substitutional Ga on the As site near the interface of Al₂O₃ on cation-terminated In₀.₅Ga₀.₅As(001), interface 2: lower cation-terminated In₀.₅Ga₀.₅As(001) against Al₂O₃, depth in In₀.₅Ga₀.₅As: 7.9 Å, nearest neighbors of site: 2 Ga + 2 In by TASK (remark: one site in one model; shallow levels aren't counted) => energetically favoured charge state with EF at the top of the In₀.₅Ga₀.₅As valence band 0.00 e, most stable defect charge when the Fermi energy is at the bottom of the In₀.₅Ga₀.₅As conduction band -2 e